First-principles data

A neutral Bi atom on Si's site in clean Si(001)-(2×1) with its surface layer replaced by P (2.36 nm² surface cell) was studied in r2SCAN+rVV10 (remark: this method missed its lab check; includes a rearrangement of the surface), where its segregation energy from the ninth atomic layer to the third atomic layer (under a dimer row) (negative if favourable) equals 0.33 eV. Within RPBE//r2SCAN+rVV10, a neutral Pb atom on Si's site in clean Si(001)-(2×1) with its surface layer replaced by Sb (2.36 nm² surface cell) (remark: r2SCAN+rVV10 missed its lab check; includes a rearrangement of the surface) is found to have a segregation energy from the ninth atomic layer to the third atomic layer (under a dimer row) (negative if favourable) of 0.14 eV.